Calculated properties

Formula, Symmetry, Case, Method, Remark, Diffusion barrier along [100] without ZPE correction [eV], Energy barrier for [100] diffusion with zero-point vibrational energy from r2SCAN [eV]
nickel silicide NiSi, Pnma, C_i migration, RPBE on rescaled r2SCAN geometries, "not checked against measurements; one hop wasn't confirmed by a DFT saddle, so a barrier may be higher; reaching this path from the most stable site may cost more", 0.87, 0.84